{"formula": "bare Si(111), with adatoms and rest atoms (2×2)", "case": "surface Si atom (bonded to 4 Si; level with the surface's top heavy atom; one of 3 alike)", "xc": "PBEsol ΔSCF on r2SCAN+rVV10 geometries", "remark": "the real surface's full reconstruction is left out", "core-level Si 2p3/2 binding energy (from the vacuum level, calibrated to one measured line) [eV]": 104.69, "core-level Si 2p3/2 binding-energy shift (relative to the substrate's own line) [eV]": 0.46}